Computed values

1. a-As2Se3, reaction Se-Se + HCl → Se-Cl + H-Se of one molecule with one Se-Se bond, at one 2.36 Å bond picked for a low transition state, with the attacked Se bonded to 1 Se and 1 As, and the leaving Se to 1 Se and 1 As at an angle of 99° to the bond, in the product: r2SCAN+rVV10 (remark: a learned potential made the glass) Bader charge on the attacked Se atom 0.09 e, Bader charge of the leaving selenium -0.10 e, Bader charge on the Cl atom of the molecule -0.38 e, atoms-in-molecules (AIM) net charge of the transferred hydrogen -0.02 e